First-principles data

crystal; space group; system; functional; median energy of the optical transitions [eV]
rhombohedral AgBiSe2; R-3m; at 3 GPa; r2SCAN meta-GGA; 2.622
PtGe2O4; P2_1/c; -; rev-vdW-DF2; 4.331
CsIH6; R-3m; -; HSE06+BSE; 3.970
Sr2HfPtO6; Fm-3m; at 5 GPa; DFT (PBEsol); 7.248
Ba2SrIn3Ge3H3; R3; with the lattice vectors of Ba2SrIn3Sn3H3; DFT (PBEsol); 1.943
GeCl3; R-3; at 4 GPa; G0W0+BSE; 10.81
CuCNO; P6_3mc; -; SCAN+rVV10; 6.943
MgHg2S3; Cm; Imm2 order; DD-PBE0; 5.621